At the rVV10 level, Sc₂TeSe [No. 156] (remark: doubtful: the average over energy may be far from the value at the Fermi level itself, and can even change the other way) shows an electronic DOS in a window of about ±0.4 eV centered on the Fermi energy of 0.603 states/eV per atom.
According to HSE06@PBE, Hf₃SSe₅ [No. 146] (-0.5% biaxial strain in the (0001) plane) has a theoretical band-gap energy of 1.28 eV.
According to r²SCAN, KPrH2 [P-3m1] has an electronic DOS in a window of about ±0.2 eV centered on the Fermi energy of 1.119 states/eV per atom, an average electron speed at the Fermi level of 1.514 10⁵ m/s, a spin polarization around the Fermi energy of 69.04 % and a largest atomic spin magnetic moment of 2.488 Bohr magnetons.
According to GGA-PBEsol, ScBN₂ [No. 156] (remark: doubtful) has an electron effective mass m* of 0.94 mₑ.
According to MACE-MPA-0 (machine-learned potential), GeSnSSe [P4/mmm] has an isotropic shear modulus μ (Hill approximation) of 25.71 GPa, a VRH Young's modulus of 67.36 GPa, a second-order elastic constant C11 of 90.34 GPa, a second-order elastic constant C12 of 65.47 GPa, a second-order elastic constant C13 of 18.46 GPa and a second-order elastic constant C33 of 146.3 GPa.
Experimentally, SiO2 (P3221) has a bulk modulus of 36.5 GPa (quartz). According to LDA, alpha-quartz silicon dioxide (remark: doubtful: the cell is unstable against strain in DFT) has a bulk elastic modulus of 50 GPa.
At the r²SCAN level, TiWN [P3m1] (on the lattice of TiWC) shows a theoretical band-gap energy of 0.00 eV.
According to LDA, lutetium indium sulfide (Lu₃InS₄) [No. 221] (remark: doubtful: it includes the strain energy of another functional's geometry) has an enthalpy of formation of -1.62 eV atom⁻¹.
According to LDA, Pb₄Hf₄C₅Ge₃ [No. 156] has an electronic DOS in a window of about ±0.4 eV centered on the Fermi energy of 0.442 states/eV per atom.
At the r2SCAN+rVV10 level, Ge₄S₃Te [No. 166] shows a theoretical E_g^dir of 0.149 eV.
At the LAK level, GaInNSb [No. 156] (-3% biaxial strain in the (0001) plane, other dimensions held) (remark: doubtful) shows an average electron speed at the Fermi level of 4.935 10⁵ m/s.
At the GGA-PBEsol level, magnesium selenate [No. 63] (on the lattice of MnSeO4) shows a ⟨d_NN⟩ of 1.718 angstrom and an average of the 6 shortest interatomic distances from the Mg site of 2.153 angstrom.